Formula & Symmetry & Case & Functional & Remark & Result \\
\hline
FeIr$_3$ & Pm$\bar{3}$m & - & DFT (LDA) & doubtful & maximum spin magnetic moment on a single atom 0.244 Bohr magnetons \\
TiAuAl & P6$_3$/mmc & (11$\bar{2}$0) face, 8.8-Å-thick slab & PET-OMAD-S (machine-learned potential) & - & E$_{surf}$ 1.66 J m-2 \\
K2PtCl6-type Rb$_2$TiCl$_6$ & - & - & vdW-DF & - & calculated energy band gap 2.04 eV \\
Y$_2$GeCl$_2$ & R$\bar{3}$m & neutral chlorine-on-germanium antisite, 35-atom supercell, referenced to the pure elements & PET-OMat-S+D3(BJ) (machine-learned potential) & - & defect formation energy -1.61 eV \\
Y$_3$ZnAl$_2$ & P4/mmm & neutral aluminum-site vacancy, 24-atom supercell, referenced to the pure elements & DFT-r2SCAN & - & defect formation energy 1.43 eV \\
Sn$_4$GeS$_4$Se$_6$ & Cm & ultrathin sheet, 1L & rVV10 & - & electron affinity 5.69 eV \\
HfAl$_3$ & Fmmm & - & MACE-MPA-0 (machine-learned potential) & - & atomic volume 16.9 A^3/atom \\
CaPt2Ga2 & P4/nmm & neutral Ga-on-Ca antisite, 30-atom cell, from the pure elements & DFT-PBEsol & - & defect formation energy 2.43 eV \\
ordered Sn$_{0.1875}$Ge$_{0.4375}$Si$_{0.375}$ & R3m & neutral germanium self-interstitial, 48-atom supercell, referenced to the pure elements & DFT-HSE06 & doubtful: it includes the strain energy of another functional's geometry & defect formation energy 3.20 eV \\
In3GaAs4 & P3m1 & - & r2SCAN+D4 & - & atomic volume 26.8 A^3/atom \\
Ti$_8$C$_5$ & R$\bar{3}$m & platinum atom occupying a titanium lattice site (3-fold site), 1 in every 16 substituted & DFT-r2SCAN & - & cell parameter a 6.103 Å; unit-cell parameter c 14.77 Å; doped-site bond distance d$_{avg}$, averaged over the 3 nearest neighbours 2.215 Å; lattice volume change on a per-atom basis -1.169 % \\
CoPd$_2$ & I4/mmm & (001) face, 11.1-Å-thick slab & r2SCAN+rVV10 & - & workfunction 4.77 eV \\
AgHS & Ama2 & (110) face, 6.5-Å-thick slab & DFT (LDA) & doubtful: it includes the strain energy of another functional's geometry & E$_{surf}$ 0.27 J m-2 \\
Nb$_2$GaC MAX phase & P6$_3$/mmc & germanium atom occupying a gallium lattice site, 1 in every 8 substituted & r2SCAN+SOC & - & DOS within ~0.4 eV of E$_F$ 0.400 states/eV per atom \\
MgCd$_2$HgTe$_4$ & Amm2 & zinc atom occupying a cadmium lattice site, 1 in every 8 substituted & DFT-r2SCAN & - & substitution energy E$_{sub}$ 0.07 eV \\
Pd$_3$NiSi$_4$ & Pm & - & DFT-r2SCAN & - & cell parameter a 5.513 Å; cell parameter along the b axis 3.389 Å; unit-cell parameter c 6.027 Å \\